rev-vdW-DF2 gives the band of the symmetric Mo-F stretch of F bonded to Mo (mixed with the Al-O stretch of OH bonded to two Al; bend of OH bonded to two Al; one mode per cell) at the reacting site after the step O-H* + MoF6 → O-MoF5* + HF on OH-terminated α-Al₂O₃(0001) with 15.3 bridging OH nm⁻² (slab model with a cell area of 1.4 nm²) (remark: such values missed their lab check in r2SCAN+rVV10; the product may have lower forms) a harmonic vibrational wavenumber ν̃ of 674 cm-1.
r²SCAN+rVV10 predicts that Mg-Nb co-doped wurtzite GaN with 25% Mg and 12.5% Nb on the cation sites (cell and ions relaxed to zero stress, one Ga₃₀Mg₁₂Nb₆N₄₈ SQS cell, single ferroelectric domain) (remark: not checked against measurements) has an elastic constant C11 of 283 GPa, an elastic constant C12 of 124 GPa, an elastic constant C13 of 102 GPa, an elastic constant C33 of 260 GPa and an elastic constant C44 of 75 GPa.
LAK on r²SCAN geometries gives a Ga atom (bonded to 4 O; 3.94 Å from the defect) at an O vacancy (charge 0; the missing O was bonded to 2 In and 1 Ga; nearest metals Ga at 1.5 Å, In at 1.8 Å, In at 2.4 Å, Zn at 3.2 Å and Zn at 3.2 Å) in amorphous InGaZnO₄ quenched at 3 K/ps (remark: such values missed their lab check; a learned potential made the glass) a ⁷¹Ga quadrupolar coupling constant C_Q of -3.1 MHz.
rev-vdW-DF2 gives P in place of one Mo atom 1.4 Å below the Mo(100) surface (remark: this method missed its lab check on pure metals) a substitutional impurity formation energy (μ_P set by gaseous PH₃ minus 3/2 H₂, μ_Mo by bulk solid Mo) of -0.43 eV and a segregation energy E_seg with respect to the same type of site at a depth of 4.6 Å (negative if this site is favoured) of -0.54 eV.
a collision-limit estimate on ωB97M(2)//PBE0-D3(BJ) with Lindemann falloff gives the gas-phase reaction WOBr3 → WOBr2 + Br (remark: not checked against measurements; a ground state's spin is unsure) a log10 of the upper limit to the rate constant in s⁻¹ at 300 °C in 100 Pa of N₂ of -12.5.
ωB97M-V/SMD//B3LYP-D4 predicts that the oxidation of the Ge-H bond in the SiGe cluster model GeH(SiH₃)(OH)-H by aqueous peracetic acid (3 extra explicit waters, c(etchant) = 1 mol/L, oxidation in one step) (remark: this method missed its lab check; B3LYP-D4 and ωB97M-V disagree, so the saddle may be misplaced; probably too high, as this functional overestimates saddles with a long O-O bond; ωB97M-V's barriers for Ge and SiGe are far above those from measured etch rates) has a Gibbs energy of activation at 25 °C taken as the largest increase from the reactants or any preceding minimum of 124.1 kJ mol⁻¹, a log10 of the Eyring rate constant per bond (s⁻¹) at 25 °C and 1 M etchant of -8.9 and a log_10 of the per-bond second-order Eyring rate constant (M⁻¹ s⁻¹) at 25 °C in the dilute limit of -8.9.
r²SCAN+rVV10 predicts that LaScO₃ in its perovskite form ((111)-oriented film under -2% biaxial strain, space group P21/c) (remark: not checked against measurements) has an average La–ligand bond length of 2.506 Å, a shortest La–X bond (X = any bonded atom) of 2.361 Å, a La-site ECoN of 6.7, a greatest distance of any La atom from its ideal site of 0.27 Å, an average Sc–ligand bond length of 2.083 Å and a shortest Sc–X bond (X = any bonded atom) of 2.070 Å.
r2SCAN gives the recoil ejection of Br from the surface of Si(111), with one H on each top Si atom, then modified (H replaced by Br: 2.6 per nm²) (kick along the outward normal to the Br atom, which has 1 Br-Si bond to the surface and is outermost, 1.15 nm² cell at 0 K) (remark: this method missed its lab check on differences between elements' cohesive energies) an unrelaxed removal energy of neutral Br (all atoms fixed) of 3.68 eV.
PBE0-D3(BJ)//ωB97X-D3(BJ) predicts that Cl atom elimination from InCl₂(NSi₂H₆) upon gas-phase electron capture to leave the InCl(NSi₂H₆)⁻ anion (remark: not checked against measurements) has a 0 K thermochemical threshold energy of 0.56 eV.
a mean-field microkinetic model on r²SCAN+rVV10//rev-vdW-DF2 (worse than guessing on published processes) predicts that thermal ALD of Ru on Ru(0001) from Ru(CH3)Cp(CO)2, then HI, then H2 (doses: 10 Pa for 2 s then 100 Pa for 10 s then 100 Pa for 10 s, with 5 s purges) (remark: this model missed its lab check; the model has no sink for the precursor's carbon, so any that stays limits growth; self-limited growth, with solid C favoured) has a net growth per cycle of ruthenium at a deposition temperature of 400 °C of 1.2 atoms/nm².
HSE06-D3(BJ)//r²SCAN+rVV10 gives the reaction Ni* + SMe2(g) → Ni(SMe2)* at a top Ni atom (originally bonded to 5 Cl) on (101̄4) NiCl₂ surface (in-plane supercell area: 1.44 nm2) (remark: not checked against measurements) a reaction energy of the ligand uptake step of -1.12 eV.
LDA on r²SCAN+rVV10 geometries predicts that (001)-oriented polar orthorhombic Hf₀.₅Zr₀.₅O₂ (space group Pca2_1) between short-circuited titanium-terminated TiN(111) electrodes (8 cation planes thick, ordered alloy, rock-salt TiN strained to fit the film, abrupt single-domain model, polarization counted from cubic fluorite, with 1/2 N added for each outermost cation at its top interface, at the bottom electrode) (remark: the same calculation in r2SCAN+rVV10 missed its lab check; a band edge is near the Fermi level in r2SCAN+rVV10, so carriers may spill into the film; includes any change in the interface's bonding) has a ΔΦB for electrons (P away from electrode − P toward electrode) of 0.27 eV.
r²SCAN+rVV10 predicts that a free-standing (100) film of 6 cation layers cut from monoclinic (P21/c) ZrO2 (with 2 × (O replaced by 2 F) on each face per 28 Å² cell) (remark: not checked against measurements) has an effective coordination number (ECN) in cation layer 1 from the surface, top and bottom averaged of 6.7, an effective coordination number (ECN) in cation layer 2 from the surface, top and bottom averaged of 6.7 and an effective coordination number (ECN) in cation layer 3 from the surface, top and bottom averaged of 6.7.
PBEsol on HSE06 geometries gives an arsenic vacancy paired with the hydrogen interstitial in zinc blende GaAs in F4̄3m (charge +1, spin 1/2, about Cs symmetry, nucleus: As with 4 Ga at 2.45 Å, 6.22 Å from the atom with the most spin) (remark: this charge is never the stable one) an atomic spin population (Voronoi partitioning) of 0.016 electrons.
HISS predicts that Re on Si's site in zinc-blende SiGe in F-43m (an ordered alloy, net spin 1 μB at charge 0 and 0 μB at charge -1) (remark: such values missed their lab check) has an energy released on relaxing charge state 0 from the equilibrium geometry of charge state -1 to its own of 0.05 eV, a SHR in charge state 0, from the geometry of charge state -1 of 1.9, an effective phonon energy ħΩ in charge state 0, along the 0/-1 configuration coordinate of 27 meV, an energy released on relaxing charge state -1 from the equilibrium geometry of charge state 0 to its own of 0.05 eV, a SHR in charge state -1, from the geometry of charge state 0 of 1.9 and an effective phonon energy ħΩ in charge state -1, along the 0/-1 configuration coordinate of 28 meV.
r²SCAN on HSE06 geometries gives an aluminum–nitrogen divacancy in wurtzite AlN (charge +3, spin 3/2, about Cs symmetry, nucleus: Al with 4 N at 1.89 to 1.90 Å, 2.84 Å from the atom with the most spin) (remark: a state with opposed spins is lower; the ground state is unsure) an aluminum-27 nuclear quadrupole coupling eQV_zz/h of 1.05 MHz and an atomic spin population (Voronoi partitioning) of -0.003 electrons.
PBEsol ΔSCF on r²SCAN+rVV10 geometries gives a C atom (bonded to 3 H and C) of intact adsorbed acetic acid on amorphous HfO2 with 6.7 OH per nm² (coverage 0.84 per nm²) (remark: not checked against measurements; one small patch, and a learned potential made the glass) a BE(C 1s) − BE(C 1s, C bonded to 3 H and C in AcOH gas) of -0.97 eV.
a collision-limit estimate on r²SCAN-D4//PBE0-D3(BJ) predicts that the gas-phase reaction SiF3(NMe2) → SiF2(NMe2) + F (remark: not checked against measurements) has a maximum possible log10 k∞ at 200 °C, k∞ in s⁻¹ of -55.0, a maximum possible log10 k∞ at 300 °C, k∞ in s⁻¹ of -42.4 and a maximum possible log10 k∞ at 400 °C, k∞ in s⁻¹ of -33.5.
PBEsol predicts that monoclinic (P21/c) Hf0.5Zr0.5O2 with Sn on 12.5% of the cation sites (stress-free, one quasi-random Hf14Zr14Sn4O64 cell) has a mean static dielectric constant at fixed strain of 19.1, a smallest principal static relative permittivity, strain-clamped of 15.8, an intermediate principal static dielectric constant at constant strain of 19.7 and a maximum principal static dielectric constant, strain-clamped of 21.8.
ωB97M-V//ωB97X-D3(BJ) gives gaseous C2H5F (name: fluoroethane) a change in cation energy upon geometry optimization from the neutral structure of -0.80 eV.
r²SCAN + defect scattering theory gives Zr vacancy in Zr4Al3 in P6/mmm (the 2d Zr site) (remark: not checked against measurements) a Tr(Δρ0)/(3c) (c → 0) of 43.9 μΩ cm per at.%, a dilute-limit defect resistivity per at.% for current along a of 60.9 μΩ cm per at.% and a c-axis residual resistivity per atomic percent in the dilute limit of 9.95 μΩ cm per at.%.
PBE0-D3(BJ)//ωB97X-D3(BJ) gives the gas-phase dissociative electron attachment e⁻ + Sn(iPr)(NMe2)2 → Sn(iPr)(NMe2)⁻ + NMe2 (remark: not checked against measurements) a 0 K thermochemical threshold energy of 0.49 eV.
HSE06 gives molecular N₂ trapped interstitially in an amorphous In/Ga/Zn oxide, In:Ga:Zn = 5:1:3 (at a site beside a void where it rests at charge 0 as an N2 molecule, with N bonded to In at 2.63 Å, and N bonded to Zn at 2.14 Å, Fermi level at the conduction band minimum, against N2 gas) (remark: a learned potential made the glass; not checked against measurements; without dispersion; one site in one model) a defect formation energy E^f[X^q] for q = 0 of 2.16 eV.
DD-PBE0 on HSE06 geometries predicts that Al on Si's site next to Ge on Si's site in alpha-quartz SiO2 in P3221 (charge 0, spin 1/2, about C1 symmetry, nucleus: Si with 4 O at 1.60 to 1.62 Å, 3.89 Å from the atom with the most spin) (remark: HSE06, which gave the structure, may spread the hole too far) has an atomic spin population (Voronoi partitioning) of 0.000 electrons.